[HSE06 ΔSCF on r²SCAN+rVV10 geometries] pristine (-111) facet of m-HfO2, C atom (bonded to H and 2 C, and to Hf of the surface; one of 3 alike) of intact adsorbed MgCp2, surface coverage 0.76 nm⁻² (remark: its lab check passed, but had no case like this; partly dissociated, with a bond stretched by over 18%): BE(C 1s) relative to E_vac of the surface prior to adsorption (single-line experimental calibration) = 289.17 eV
[HSE06 ΔSCF on r²SCAN+rVV10 geometries] α-cristobalite SiO2(101) with 4.9 single silanols per nm², C atom (in CH3F4W; bonded to 3 H and W) of the adsorbed product of the step O-WF5* + AlMe3 → O-WMeF4* + AlMe2F (earlier: WF6 binds at O-H and loses F as HF), coverage 0.61 per nm² (remark: its lab check passed, but had no case like this; the product may have lower forms): BE(C 1s) relative to E_vac of the surface prior to adsorption (single-line experimental calibration) = 290.01 eV
[r²SCAN ΔSCF on r²SCAN+rVV10 geometries] pristine (-111) facet of m-ZrO2, C atom (bonded to O and W, and to O of the surface) of intact adsorbed W(CO)6, surface coverage 0.75 nm⁻² (remark: its lab check passed, but had no case like this; less sure, as electrons probably drifted into a level that the hole pulls down): BE(C 1s) relative to E_vac of the surface prior to adsorption (single-line experimental calibration) = 292.06 eV
[r²SCAN ΔSCF on r²SCAN+rVV10 geometries] clean (110) surface of molybdenum, C atom (bonded to N and 3 C) of intact adsorbed Ta(NtBu)(NEt2)3, surface coverage 0.65 nm⁻² (remark: its lab check passed, but had no case like this): binding energy of the C 1s photoemission line (zero at the Fermi level, calibrated using one measured line) = 286.25 eV
[r²SCAN ΔSCF on r²SCAN+rVV10 geometries] bare Ru(0001), C atom (bonded to O and 3 C) of intact adsorbed tBuOH, coverage 0.99 per nm² (remark: its lab check passed, but had no case like this): binding energy of the C 1s photoemission line (zero at the Fermi level, calibrated using one measured line) = 286.86 eV
[PBEsol ΔSCF on r²SCAN+rVV10 geometries] surface-hydroxylated (0001) α-Al2O3 (areal density of bridging OH = 15.3 nm⁻²), C atom (in a molecule with no bond to the surface; bonded to 3 C) of intact adsorbed benzaldehyde, surface coverage 0.73 nm⁻² (remark: its lab check passed, but had no case like this; less sure, as electrons probably drifted into a level that the hole pulls down): BE(C 1s) relative to E_vac of the surface prior to adsorption (single-line experimental calibration) = 289.77 eV
[RPBE ΔSCF on r²SCAN+rVV10 geometries] bare Cu(100), C atom (bonded to 3 H and N; one of 4 alike) of intact adsorbed SiMe2(NMe2)2, coverage 0.99 per nm² (remark: its lab check passed, but had no case like this; the hole is probably overscreened in this small cell): binding energy of the C 1s photoemission line (zero at the Fermi level, calibrated using one measured line) = 285.98 eV
[PBEsol ΔSCF on r²SCAN+rVV10 geometries] β-Si3N4(0001) with 6.0 NH2 and 6.0 NH per nm², C atom (in a molecule with no bond to the surface; bonded to 2 H, N and C; one of 4 alike) of intact adsorbed Zr(NEtMe)4, coverage 0.67 per nm² (remark: its lab check passed, but had no case like this): BE(C 1s) relative to E_vac of the surface prior to adsorption (single-line experimental calibration) = 290.18 eV
[HSE06 ΔSCF on r²SCAN+rVV10 geometries] OH/H-terminated Ge(100)-(2×1) (one of each per dimer, all OH on the same side of the dimer row), C atom (in C9H17N2Zr; bonded to 3 H and N; one of 4 alike) of the adsorbed product of the step O-H* + ZrCp(NMe2)3 → O-Zr(C5H5)(NMe2)2* + HNMe2, surface coverage 0.78 nm⁻² (remark: its lab check passed, but had no case like this; the product may have lower forms): BE(C 1s) relative to E_vac of the surface prior to adsorption (single-line experimental calibration) = 289.92 eV